Crystal & Space group & System & Method & Remark & Result \\
\hline
NaCl-type cadmium sulfide & - & (001) face, 16.2 Å thick film & SCAN & doubtful: it includes the strain energy of another functional's geometry & surface energy per unit area 0.35 J m⁻² \\
rhombohedral CHf4N3 & R-3m & - & DFT-PBEsol & - & density of states within about 0.4 eV of the Fermi energy 0.240 states/eV per atom \\
rhombohedral Ga2Li3 & R-3m & neutral Ga_Li (next to 8 Ga and 6 Li), 35-atom simulation cell, Ga-rich chemical potentials & PET-MAD-S 1.6 (machine-learned potential) & - & formation energy 0.35 eV \\
rhombohedral Al3Ga4InO12 & R3 & - & MACE-MPA-0 (machine-learned potential) & - & shear modulus (VRH average) 93.46 GPa; Young's modulus (Voigt–Reuss–Hill average) 242.7 GPa; Γ-point frequency of the computational cell's topmost phonon branch 696.0 1/cm; energy relative to the composition-weighted average of GaAlO3 and GaInO3 in their R-3 forms 32.48 meV/atom; Poisson's ratio νH in the Hill approximation 0.298; polycrystalline longitudinal sound velocity 7.617 km/s \\